Calculations on SnCuSc (P6₃mc) (compare: structure) with PBEsol against the same structure yield a PBEsol energy above the lower-energy polymorph reported for this attempt of -2 meV/atom.
With PBEsol against the same structure, we obtain for gamma''-Ni₃Nb (I4/mmm) (compare: structure) a PBEsol energy above the lower-energy polymorph reported for this attempt of 8 meV/atom.
Calculations on B2 AuLu (compare: structure) with PBEsol against the same structure yield a PBEsol energy above the lower-energy polymorph reported for this attempt of 7 meV/atom.
With PBEsol against the same structure, we obtain for PtGa (P213) (compare: structure) a PBEsol energy above the lower-energy polymorph reported for this attempt of -26 meV/atom.
With PBEsol against the same structure, we obtain for anti-CdI2-type Ti2O (P-3m1) (compare: structure) a PBEsol energy above the lower-energy polymorph reported for this attempt of 28 meV/atom.